DFT results

Crystal, Symmetry, Method, Result, experiment
beryllium zirconium nitride (BeZrN2), P3m1, DFT (r2SCAN), crystal density 5.00 g cm⁻³; decomposition energy ΔEd (compound minus competing phases) 186 meV per atom; E_coh 6.13 eV/atom, -
aluminum rhodium oxide (AlRhO3), R3m, DFT (r2SCAN), crystal density 6.01 g cm⁻³; decomposition energy ΔEd (compound minus competing phases) 18 meV per atom; E_coh 5.61 eV/atom, -
Po2Te3, P3121, DFT (PBEsol), crystal density 7.90 g cm⁻³; decomposition energy ΔEd (compound minus competing phases) -4 meV per atom; density of states at the Fermi level 0.01 per eV per atom, -
cobalt platinum hydride (Co3PtH2), R-3m, DFT (r2SCAN), crystal density 11.95 g cm⁻³; decomposition energy ΔEd (compound minus competing phases) 130 meV per atom; E_coh 4.04 eV/atom; density of states at the Fermi level 0.52 per eV per atom, -
LiNiCr(PO4)2, Pc, r²SCAN+U, crystal density 3.80 g cm⁻³; decomposition energy ΔEd (compound minus competing phases) 13 meV per atom, -
CaGe5(P2Se6)3, Pc, r²SCAN+rVV10, crystal density 4.45 g cm⁻³; decomposition energy ΔEd (compound minus competing phases) 51 meV per atom; E_coh 3.38 eV/atom, -
W5B4C3, R3m, DFT (r2SCAN), crystal density 14.13 g cm⁻³; decomposition energy ΔEd (compound minus competing phases) 71 meV per atom; E_coh 7.50 eV/atom; density of states at the Fermi level 0.15 per eV per atom, -
Ca-La-In compound Ca3LaIn4, R-3m, DFT (r2SCAN), crystal density 5.13 g cm⁻³; decomposition energy ΔEd (compound minus competing phases) 5 meV per atom; E_coh 3.07 eV/atom; density of states at the Fermi level 0.54 per eV per atom, -
Ga2TiO5, Pnma, DFT (r2SCAN), crystal density 4.97 g cm⁻³; decomposition energy ΔEd (compound minus competing phases) 84 meV per atom; E_coh 5.54 eV/atom, -
bismuth scandium gallium oxide (BiScGaO4), R-3m, DFT (r2SCAN), crystal density 6.92 g cm⁻³; decomposition energy ΔEd (compound minus competing phases) 133 meV per atom; E_coh 5.24 eV/atom; density of states at the Fermi level 0.03 per eV per atom, -
MgSb2O4, P42/mbc, r²SCAN+rVV10, crystal density 5.22 g cm⁻³; decomposition energy ΔEd (compound minus competing phases) -43 meV per atom; E_coh 4.64 eV/atom, density = 5.09 g/cm³
Ti3Cu, Pm-3n, DFT (r2SCAN), crystal density 5.58 g cm⁻³; decomposition energy ΔEd (compound minus competing phases) 37 meV per atom; E_coh 4.54 eV/atom; density of states at the Fermi level 1.10 per eV per atom, -